Simulation summary

* W on Mo's site in free-standing monolayer MoS2 (2H) under 4% biaxial tension: rev-vdW-DF2 favoured charge state q for EF in the middle of the gap 0.00 e
* H-capped Si(110) (one H per top Si) after extra H uptake of 9.6 per nm², recoil ejection of SiH3 from the surface, whole SiH₃ group kicked along the outward surface normal, 1 Si–Si bond to the surface, group's Si atom 2.44 Å below the topmost atom, 1.25 nm² cell, 0 K: r²SCAN+rVV10 on r²SCAN geometries (remark: the same calculation in r2SCAN missed its lab check on differences between elements' cohesive energies) unrelaxed binding energy of SiH₃ (cost of removal as a neutral unit, all atoms fixed) 3.34 eV
* 4H-SiC (P63mc), vanadium (V, which isn't a vacancy) on Si's site next to interstitial H, 4H polytype, charge +2, on the Si site with 4 C at 1.88 to 1.89 Å, atom: Si with 4 C at 1.84 to 1.97 Å and 1 V at 2.52 Å, 2.5 Å from the defect: DFT-r2SCAN ground-state Bader charge of Si 2.69 e, defect-induced change in the Bader charge on silicon -0.04 e
* gaseous HfMeCl3, name: trichloro(methyl)hafnium: binary-encounter-Bethe (BEB) theory on G0W0 levels//ωB97X-D3(BJ) (remark: not checked against measurements) total cross section for ionization by electron impact at 100 eV 16.7 Å², total cross section for ionization by electron impact at 200 eV 12.9 Å², total cross section for ionization by electron impact at 500 eV 7.41 Å², total cross section for ionization by electron impact at 1000 eV 4.45 Å²
* wurtzite AlN (P63mc), Zr on Al's site, charge -1, spin 1, about C3v symmetry, nucleus: Zr with 5 N at 2.14 to 2.66 Å, part of the defect and with the most spin: DFT-HSE06 (remark: hardly checked against measurements for such a metal; much of the isotropic part may be the PAW potential's error; the isotropic part is numerically unsure by about 3 MHz; the orbital term is left out, and may be large; the isotropic part lacks core polarization) ⁹¹Zr isotropic hyperfine coupling constant 75.2 MHz
* the reaction cyclo[C(CH3)CH2CH2CHCH]* → MeCpH* + H* on Hf/N-terminated HfN(100), MeCpH: 1-methylcyclopentadiene: harmonic transition-state theory on RPBE//rev-vdW-DF2 log10(kf/s⁻¹) at 200 °C 1.9, log10(kf/s⁻¹) at 300 °C 4.0, log10(kf/s⁻¹) at 400 °C 5.4, log10 of the site-normalized backward rate constant in s⁻¹ at unit coverages, 300 °C 2.9
* scission of surface-bound Mo(C₆H₆)₂ into surface-bound Mo(C₆H₆) and C₆H₆ on Mo(110) predosed with O to 11.4 atoms/nm², lateral cell area: 1.75 nm²: harmonic transition-state theory on optB88-vdW//rev-vdW-DF2 (remark: the same calculation in rev-vdW-DF2 missed its lab check on clean surfaces' barriers; the layer has a lower arrangement that the search missed; the path may rise further; only an estimate, as no saddle converged) common logarithm of the reaction probability per surface collision from the gas phase at 300 °C, layer blocking not included 0.0
* monoclinic Al₇ScN₈ (Cm), Ag_Al, atomically ordered alloy, substitution at the 2a Wyckoff site, 4 neighbouring N atoms, average site–N distance 1.91 Å: DD-RSH-CAM (remark: a further charge may be stable) lowest stable net charge -2 e
* CH₃ on the Al/Co-terminated (110) surface of CoAl at an initial CH₂CHCH₂ coverage of 3.3 nm⁻², lateral cell area: 0.91 nm²: optB88-vdW//rev-vdW-DF2 (remark: the same calculation in rev-vdW-DF2 missed its lab check on clean surfaces) adsorption energy, with more negative values meaning stronger binding -2.20 eV, adsorption energy difference from the bare surface (positive if weaker) -0.02 eV
* In-Ga-Zn oxide (amorphous, 1:1:2 metal atomic ratio), O atom (bonded to 2 Ga and 1 Zn; 1.76 Å from the defect) at interstitial H (charge +1; as a hydroxyl; nearest metals Zn at 2.4 Å, Zn at 2.6 Å, Ga at 2.6 Å, In at 2.8 Å and Ga at 2.8 Å): DFT-r2SCAN (remark: such values missed their lab check; a learned potential made the glass) oxygen-17 quadrupolar coupling C_Q 3.88 MHz, electric field gradient asymmetry parameter 0.29
* amorphous indium zinc oxide with an atomic In:Zn ratio of 1:2, O atom (bonded to 4 In; 3.65 Å from the defect) at interstitial H (charge -1; as H on metal; nearest metals Zn at 1.6 Å, In at 1.9 Å, Zn at 2.1 Å, Zn at 2.6 Å and Zn at 3.2 Å): DFT-r2SCAN (remark: such values missed their lab check; a learned potential made the glass; usually not the lowest form at this charge; the sign means little, as η is near 1) oxygen-17 quadrupolar coupling C_Q 0.74 MHz, electric field gradient asymmetry parameter 0.93
* amorphous In-Ga oxide (In:Ga = 1:5), O atom (bonded to 1 In and 2 Ga; 3.90 Å from the defect) at an O vacancy with two H 4.0 and 5.8 Å away (charge +2; as one H on metal and a hydroxyl; the missing O was bonded to 3 Ga; the metals nearest to the vacant site are Ga at 2.1 Å, Ga at 2.2 Å, Ga at 2.6 Å, Ga at 2.8 Å and Ga at 3.0 Å): DFT-r2SCAN (remark: not checked against measurements; a learned potential made the glass; includes a lasting rearrangement of the glass; without the cell's charged background, about 0.2 eV higher per unit of positive charge; with the core hole its sign may differ) ΔEB(O 1s, initial state) with respect to the pristine-film O average 0.42 eV, initial-state chemical shift of the O 1s XPS binding energy from the same atom's defect-free value 0.50 eV